Computed values

When Al3 Ta1 (No. 123) is calculated with HSE06, the formation enthalpy is -0.14 eV per atom. As measured, Al3 Ta1 (I4/mmm) has a formation enthalpy of -95.3 kJ/mol (298 K, Knudsen effusion mass spectrometry).